Task: estimate the DD-RSH-CAM result for an Au interstitial in cubic boron arsenide.
Answer: minimum Au–B interatomic distance in charge state +1 2.05 angstrom, minimum Au–B interatomic distance in charge state 0 2.05 angstrom and minimum Au–B interatomic distance in charge state -1 1.98 angstrom